ordered Hf₀.₅Zr₀.₅Ge (Pmc2₁); DFT-PBEsol; volume: 18 A^3/atom
double perovskite Sr₂IrCuO₆; DFT-PBEsol (remark: not the ground state); volume: 12 A^3/atom
Zr₃Ti₅Cd₄Au₄ (Pm); DFT-r2SCAN; volume: 19 A^3/atom
Mn₃FeAl₂B₄ (Cm); DFT-PBEsol; volume: 9 A^3/atom
IrCo2Al4 (Cmmm); DFT (LDA); volume: 13 A^3/atom
Mo₃WO₈F₈ (Imm2); r²SCAN+rVV10; volume: 12 A^3/atom
Nb₃Se (Pm3̄n); DFT-PBEsol; volume: 16 A^3/atom
Mg₂AgAlS₄ (I4̄2m); r²SCAN+rVV10; volume: 22 A^3/atom
VMoN (P4/nmm); PET-OMat-S (machine-learned potential); volume: 11 A^3/atom
RhPt2Ni2Al5 (P4/mmm); DFT-PBEsol; volume: 13 A^3/atom
Ti₃WCo₂ (P4/mmm); DFT-PBEsol; volume: 14 A^3/atom
BiTeCl (bismuth tellurochloride) (P6₃mc); DFT (LDA); volume: 31 A^3/atom
Cs₂K₂Zn₄SbP₃ (Cm); DFT-r2SCAN; volume: 28 A^3/atom
Li₄Ba₂AsP₃ (Amm2); DFT-PBEsol; volume: 20 A^3/atom
CaCoNiSi₂ (I4̄m2); DFT-PBEsol; volume: 15 A^3/atom
TiTa5 (P21/m); PET-MAD-S 1.6 (machine-learned potential); volume: 18 A^3/atom
La₂Cu₄GeP₃ (P4̄m2); DFT-HSE06; volume: 17 A^3/atom
Hf₆IrPt (Pm3̄); DFT-PBEsol; volume: 19 A^3/atom
Sr4SnO6 (R-3c); DFT-r2SCAN; volume: 16 A^3/atom
RbBrF (Fmmm); SevenNet-l3i5 (machine-learned potential); volume: 29 A^3/atom
Sc₂CoRh₃Sn₂ (Fmmm); DFT-HSE06; volume: 16 A^3/atom
Hg₃In₂GaTe₃I₃ (P31m); MACE-MPA-0+D3(BJ) (machine-learned potential); volume: 35 A^3/atom
Cd₃SnAt₈ (Pm); rVV10; volume: 40 A^3/atom
PdAl₃ (Pnma); r²SCAN+D3(BJ); volume: 16 A^3/atom
BiSb₃Si₆S₁₈ (P3); DFT-r2SCAN; volume: 27 A^3/atom
Ru2IrRhCo3 (Pm); DFT-PBEsol; volume: 12 A^3/atom
Cs₂InCl₅ (I4mm); PBE0; volume: 38 A^3/atom
AgAu4Sn (C2/m); DFT-PBEsol; volume: 18 A^3/atom
YScAl₂ (P4/mmm); DFT-r2SCAN; volume: 21 A^3/atom
V₅W₂Cr (I4/mmm); MACE-MPA-0 (machine-learned potential); volume: 14 A^3/atom
Rb₂TeBr₄I₂ (C2/m); DFT-PBEsol; volume: 37 A^3/atom
Sr₄In₂Au₆Sn₇Ge (I4̄2m); DFT-HSE06; volume: 25 A^3/atom